First-principles data

Compound; Space group; System; Theory; Remark; Result
Zr₆FeAs₂; P-62m, #189; -; vdW-DF-cx; -; electronic DOS in a window of about ±0.4 eV centered on the Fermi energy 0.898 states/eV per atom
Zn2Ga; I4/mmm; -; HSE06; -; electronic DOS in a window of about ±0.4 eV centered on the Fermi energy 0.210 states/eV per atom
NbMo₂CrN₄; P3m1, #156; -; HSE12s; doubtful: the cell isn't fully relaxed; electronic DOS in a window of about ±0.4 eV centered on the Fermi energy 0.396 states/eV per atom
HfZr₂Pd; P4/mmm, #123; Ni-on-Pd substitution, substituted fraction x = 1/8; PBEsol; -; electronic DOS in a window of about ±0.4 eV centered on the Fermi energy 0.897 states/eV per atom
ScZrRuCo; F-43m, #216; -; r²SCAN+rVV10; -; electronic DOS in a window of about ±0.4 eV centered on the Fermi energy 0.477 states/eV per atom
LaMn₂SiN; Cmcm, #63; -; HSE06; not the ground state; "electronic DOS in a window of about ±0.4 eV centered on the Fermi energy 0.315 states/eV per atom; spin polarization ratio near the Fermi energy -1.04 %; largest on-site spin moment 3.042 μB"
Mg₂Sc₆O; Fm-3m, #225; -; r²SCAN-L; -; electronic DOS in a window of about ±0.4 eV centered on the Fermi energy 1.079 states/eV per atom
Yb₃Pt₄; R-3, #148; neutral Pt vacancy (site 2 of 3), supercell size: 28 atoms; HSE06; doubtful: the average over energy may be far from the value at the Fermi level itself, and can even change the other way; electronic DOS in a window of about ±0.4 eV centered on the Fermi energy 1.474 states/eV per atom
Pt2Au2Cu3; P-1; -; HSE12s; -; electronic DOS in a window of about ±0.4 eV centered on the Fermi energy 0.265 states/eV per atom
HfTa₃C₂; P-3m1, #164; Nb-on-Hf substitution, substituted fraction x = 1/6; r2SCAN; -; electronic DOS in a window of about ±0.4 eV centered on the Fermi energy 0.432 states/eV per atom
HfZr₂TaN₄; P3m1, #156; neutral Hf vacancy, supercell size: 32 atoms; r2SCAN; -; electronic DOS in a window of about ±0.4 eV centered on the Fermi energy 0.231 states/eV per atom
LaPdGaAl; R3m, #160; Cd-on-Ga substitution, substituted fraction x = 1/8; r2SCAN; -; electronic DOS in a window of about ±0.4 eV centered on the Fermi energy 0.664 states/eV per atom
Mo₄Cr₃; Cmmm, #65; W-on-Mo substitution (14-fold site), substituted fraction x = 1/16; PBEsol; -; electronic DOS in a window of about ±0.4 eV centered on the Fermi energy 0.972 states/eV per atom
NaCl-type hafnium carbide; -; Rh-on-Hf substitution, substituted fraction x = 1/16; r2SCAN; -; electronic DOS in a window of about ±0.4 eV centered on the Fermi energy 0.215 states/eV per atom
LaAg4Zn; F-43m; Li substituting for Ag, 1 in 16; r2SCAN; -; electronic DOS in a window of about ±0.4 eV centered on the Fermi energy 0.433 states/eV per atom
ScTaNi₄Ga₂; Amm2, #38; -; PBEsol; -; electronic DOS in a window of about ±0.4 eV centered on the Fermi energy 0.599 states/eV per atom
La₂O; P4/mmm, #123; -; r²SCAN+rVV10; -; electronic DOS in a window of about ±0.4 eV centered on the Fermi energy 0.861 states/eV per atom
ScZr₄Se₈; R-3m, #166; neutral Zr vacancy (site 1 of 2), supercell size: 26 atoms; EV93; -; electronic DOS in a window of about ±0.4 eV centered on the Fermi energy 0.221 states/eV per atom
IrPtNi₂Si₄; Pm, #6; -; PBEsol; -; electronic DOS in a window of about ±0.4 eV centered on the Fermi energy 0.261 states/eV per atom
Mn₂Co₃PtNi₂; Cmmm, #65; -; EV93; -; "electronic DOS in a window of about ±0.4 eV centered on the Fermi energy 1.236 states/eV per atom; spin polarization ratio near the Fermi energy -29.74 %; largest on-site spin moment 3.338 μB"
Ba₂Co₂SiGe; Imma, #74; -; SOGGA; -; electronic DOS in a window of about ±0.4 eV centered on the Fermi energy 0.768 states/eV per atom
Hf₄AlP; I422, #97; -; optPBE-vdW; -; electronic DOS in a window of about ±0.4 eV centered on the Fermi energy 0.494 states/eV per atom
CaPtAl; P4/nmm; Sr substituting for Ca, 1 in 8; HSE06; -; electronic DOS in a window of about ±0.4 eV centered on the Fermi energy 0.377 states/eV per atom
BaIrF₆ (barium hexafluoroiridate(IV)); R-3m, #166; -; vdW-DF2; -; "electronic DOS in a window of about ±0.4 eV centered on the Fermi energy 0.612 states/eV per atom; spin polarization ratio near the Fermi energy -63.01 %; largest on-site spin moment 0.697 μB"
TaW3S2Se6; Pm; -; OFR2; -; electronic DOS in a window of about ±0.4 eV centered on the Fermi energy 0.263 states/eV per atom
EuS₂; Immm, #71; -; r2SCAN; -; "electronic DOS in a window of about ±0.4 eV centered on the Fermi energy 1.097 states/eV per atom; spin polarization ratio near the Fermi energy 94.79 %; largest on-site spin moment 6.159 μB"
Mg₄IrPdGe₂; P-6m2, #187; Sn-on-Ge substitution (next to 3 Ir), doped with 12.5% tin; TM; -; electronic DOS in a window of about ±0.4 eV centered on the Fermi energy 0.205 states/eV per atom
Rh2Al5; P63/mmc; Zn substituting for Rh (12-fold site), 1 in 8; r2SCAN; -; electronic DOS in a window of about ±0.4 eV centered on the Fermi energy 0.242 states/eV per atom
BaFe2Al9; P6/mmm; neutral Al-on-Fe antisite, 24-atom cell; PBEsol; -; electronic DOS in a window of about ±0.4 eV centered on the Fermi energy 0.337 states/eV per atom
Mo₂V₂S₃Se₅; Pm, #6; Ta-on-vanadium substitution (site 2 of 2), substituted fraction x = 1/4; LDA; -; electronic DOS in a window of about ±0.4 eV centered on the Fermi energy 0.556 states/eV per atom
TiWCN; P3, #143; neutral W vacancy (next to 3 C and 3 N), supercell size: 36 atoms; rMS-RPBEl; doubtful: the cells may differ in a second way, such as a distortion that only some of them made, so their differences needn't come from the stated change; electronic DOS in a window of about ±0.4 eV centered on the Fermi energy 0.385 states/eV per atom
La₂PtNi₃As₄; C222, #21; Ag-on-Ni substitution (5-fold site), substituted fraction x = 1/9; PBEsol; -; electronic DOS in a window of about ±0.4 eV centered on the Fermi energy 0.459 states/eV per atom